Computed values

When the (010) surface of MnFe2Co8Ni (Cmm2) (5.2 Å film) is calculated with MACE-MPA-0 (machine-learned potential), the surface energy is 2.65 J/m².

When the (010) surface of AcCN2F (P21/m) (6.2 Å film) is calculated with SevenNet-0 (machine-learned potential), the surface energy is 0.60 J/m².

We ran DFT (r2SCAN) on the (010) face of titanium telluride (Ti2Te3) (C2/m, No. 12) (t_film = 3.7 Å) and found that its surface energy is 0.41 J/m².

We ran DFT (PBEsol) on the (110) surface of Ti4VPd3 (P4/mmm) (6.1 Å film) and found that its surface energy is 2.07 J/m².

We ran PET-OMat-S (machine-learned potential) on the (11-20) surface of PdAl4Si (R-3m) (4.2 Å film) and found that its surface energy is 1.01 J/m².

When the (010) face of hafnium zirconium molybdenum carbide (HfZr2MoC4) (C2/m, No. 12) (t_film = 6.4 Å) is calculated with HSE12 (remark: doubtful: it includes the strain energy of another functional's geometry), the surface energy is 3.16 J/m².

When the (010) face of La-In compound La3In2 (Immm, No. 71) (t_film = 3.7 Å) is calculated with MACE-MPA-0 (machine-learned potential), the surface energy is 0.93 J/m².

When the (100) face of magnesium zinc nitride (Mg2ZnN2) (C2/m, No. 12) (t_film = 4.6 Å) is calculated with DFT (PBEsol), the surface energy is 1.60 J/m².

When the CsCl-type ScZn(110) surface (t_film = 7.0 Å) is calculated with SevenNet-l3i5 (machine-learned potential), the surface energy is 0.89 J/m².

We ran MS-B86bl on the (010) face of titanium boride (Ti3B4) (Immm, No. 71) (t_film = 8.1 Å) (remark: doubtful: it includes the strain energy of another functional's geometry) and found that its surface energy is 3.67 J/m².

We ran hybrid DFT (HSE06) on the (11-20) face of tungsten titanium vanadium carbide (WTi2VC4) (R3m, No. 160) (t_film = 7.5 Å) (remark: doubtful: it includes the strain energy of another functional's geometry) and found that its surface energy is 3.30 J/m².

We ran mBEEF on the (010) face of silver indium zirconium telluride (AgInZrTe3) (P2_1/m, No. 11) (t_film = 10.2 Å) (remark: doubtful: it includes the strain energy of another functional's geometry) and found that its surface energy is 0.28 J/m².